When trigonal InAl2F9 (No. 150) is calculated with r²SCAN, the magnetization M is 0.00 μB per atom.

When tetragonal CaSc4Rh5 (No. 123) is calculated with r²SCAN, the magnetization M is 0.00 μB per atom.

We ran HSE06 on orthorhombic Li2GaGeO3N (No. 31) and found that its magnetization M is 0.00 μB per atom.

We ran r2SCAN+rVV10 on rhombohedral PtTe2 (No. 166) and found that its magnetization M is 0.00 μB per atom.

We ran r²SCAN on orthorhombic MoSi2 (No. 62) and found that its magnetization M is 0.00 μB per atom.

When tetragonal FeAsO4 (No. 109) is calculated with r2SCAN+U, the magnetization M is 0.00 μB per atom.

We ran r2SCANh on TiTaO3N (P21) and found that its magnetization M is 0.00 μB per atom.

When M-fergusonite TbNbO4 is calculated with r²SCAN (remark: 4f moments left out), the magnetization M is 0.00 μB per atom.

When trigonal TbScSe2 (No. 164) is calculated with r²SCAN (remark: 4f moments left out), the magnetization M is 0.00 μB per atom.

When CuFe6Ga2Ge2Te6 (P-3m1) is calculated with r²SCAN (remark: the magnetic order is undecided), the magnetization M is 0.87 μB per atom.

When YSiS (P3m1) is calculated with r²SCAN, the magnetization M is 0.00 μB per atom.

We ran r²SCAN on SrMnSbO6 (P312) and found that its magnetization M is 0.22 μB per atom.

We ran HSE06 on orthorhombic Zn2GeCl6 (No. 33) and found that its magnetization M is 0.00 μB per atom.

We ran r²SCAN on rhombohedral Si13C12N (No. 146) and found that its magnetization M is 0.00 μB per atom.

When orthorhombic LaRh2B2 (No. 70) is calculated with r²SCAN, the magnetization M is 0.00 μB per atom.

When tetragonal Re8CuAl5 (No. 99) is calculated with r²SCAN, the magnetization M is 0.00 μB per atom.

We ran HSE06 on Zn6Pd3O6(BO3)2 (Cmmm) and found that its magnetization M is 0.00 μB per atom.

We ran r²SCAN on orthorhombic NaMgBr2Cl (No. 62) and found that its magnetization M is 0.00 μB per atom.

When monoclinic Cu3TaTe4 (No. 7) is calculated with r²SCAN (remark: the magnetic order is undecided), the magnetization M is 0.00 μB per atom.

When triclinic Ca3As2O6 (No. 2) is calculated with r²SCAN, the magnetization M is 0.00 μB per atom.

We ran GGA-PBEsol on trigonal Ni3Hf7S14 (No. 147) (remark: the magnetic order is undecided) and found that its magnetization M is 0.01 μB per atom.

We ran r²SCAN on spinel CuIn5S8 and found that its magnetization M is 0.00 μB per atom.

When triclinic CaZrTa2O2N4 (No. 1) is calculated with r²SCAN, the magnetization M is 0.00 μB per atom.

We ran PBE0 on trigonal SrAlGeO3(BO3) (No. 147) and found that its magnetization M is 0.00 μB per atom.